DFT results

one Se atom on a free-standing graphene sheet with a double-vacancy defect was studied in HSE06-D3(BJ) on r2SCAN+rVV10 geometries (remark: r2SCAN+rVV10 missed the one such barrier measured; bonds of the sheet break open; partly strain, at r2SCAN+rVV10's lattice constant), where its energy at the translocation transition state referenced to the gas-phase atom equals -5.06 eV.